First-principles data

## SiSn in Pm-3m
GFN1-xTB (tight binding) results
energy relative to the I-4m2 structure: 67.53 meV/atom

## GaAlSb2 in P-4m2
AM05 results
bulk modulus: 52 GPa

## TiSO5 in Pnma, +4.5% shear strain between [100] and [001]
HSE06 results
calculated band gap: 3.60 eV

## ScZnTlC2 in P-4m2, at a pressure of 20 GPa
PBE results
lattice constant a: 3.681 Å
lattice constant c: 5.216 Å
density: 7.957 g/cm³
mean distance to the nearest neighbour: 2.191 Å
shortest distance from C to its first shell of neighbours: 2.144 Å
longest distance from C to its first shell of neighbours: 2.144 Å